First-principles data

compound, case, functional, remark, result
low-density amorphous InGaZnO4 (5.24 g/cm³), "O atom (bonded to 1 In and 2 Ga; 3.04 Å from the defect) at an O vacancy (charge +2; the missing O was bonded to 1 In and 2 Ga; nearest metals Ga at 1.9 Å, Ga at 2.0 Å, In at 2.6 Å, In at 3.0 Å and Zn at 3.5 Å)", r2SCAN, such values missed their lab check; a learned potential made the glass, ¹⁷O quadrupole coupling C_Q (eQV_zz/h) 6.13 MHz; electric-field-gradient (EFG) asymmetry η 0.29
OH-terminated amorphous Ta2O5 (4.7 OH nm⁻²), "reaction O-H* + HfCp(OMe)3 → O-Hf(C5H5)(OMe)2* + MeOH (HfCp(OMe)3 = (cyclopentadienyl)trimethoxohafnium), at a gas pressure of 10 Pa, in a 1.27 nm² simulation cell", transition-state theory on ωB97M-V//r2SCAN+rVV10, not checked against measurements; one patch of a glass that a learned potential made; the slab has a lower form; with estimated vibrations, Arrhenius-form activation energy for release of the gaseous product from the surface at 250 °C 1.05 eV; log10 of the desorption rate constant of the gaseous product in s⁻¹ at 250 °C 9.5
S atom elimination from MoOS2 upon gas-phase electron capture to leave the MoOS⁻ anion, -, ωB97M-V//ωB97X-D3(BJ), "not checked against measurements; unsure, as CCSD(T) disagrees", thermodynamic threshold (T = 0 K) 1.55 eV
the gas-phase dissociation Hf(iPr)Cl3⁻ → Hf(iPr)Cl2 + Cl⁻, -, ωB97M-V//ωB97X-D3(BJ), not checked against measurements, dissociation energy at 0 K 2.69 eV
(101) surface of α-cristobalite SiO2 with a single-silanol density of 4.9 nm⁻², "Al atom (bonded to 3 Cl, and to O of the surface) of intact adsorbed AlCl3, surface coverage 0.61 nm⁻²", PBEsol ΔSCF on r2SCAN+rVV10 geometries, not checked against measurements, E_B(Al 2p3/2) − E_B(Al 2p3/2 of Al bonded to 3 Cl in gas-phase AlCl3) -1.62 eV
an O vacancy near the interface of amorphous Al2O3 on amorphous InGaZn4O7, "0.2 Å into the amorphous InGaZn4O7 from interface 2, at a site bonded to 1 Al + 1 In + 1 Zn, Fermi level at the VBM of amorphous InGaZn4O7, against O2 molecules", HISS, one site in one model; not checked against measurements, E^f (q = +1) 1.53 eV; E^f (q = 0) 3.94 eV
B3-type AlN with B at 6.25% cation-site occupancy, "relaxed lattice parameters and positions (zero stress), one Al45B3N48 SQS, no configurational averaging", HSE06 on r2SCAN+rVV10 geometries, this method missed its lab check, theoretical band gap E_g (counting any defect levels) 4.47 eV
aqueous reaction HF + C3H12O2Si3 (SMILES O[Si]1(O)C[SiH2]C[SiH2]C1) → SiF(OH)2(CH2SiH2CH2SiH2CH3), "non-ionized species at 1 mol·L⁻¹ in pure water, solvent not modeled explicitly", LC-ωPBE-D3(BJ)/SMD//B3LYP-D4, checked against only a few measurements; the continuum hydrates HF too weakly, Gibbs free energy change for the reaction at 25 °C -101.5 kJ mol⁻¹